{"compound": "amorphous HfO₂ with 6.7 OH/nm²", "system": "tris(cyclopentadienyl)lanthanum adsorbed, 1.19 nm² cell, gas at 10 Pa", "method": "transition-state theory on ωB97M-V//r2SCAN+rVV10", "remark": "not checked against measurements; one patch of a glass that a learned potential made", "log10 of the equilibrium fractional coverage of the molecular (non-dissociated) precursor state at 250 °C, ignoring its reactions": 0.0}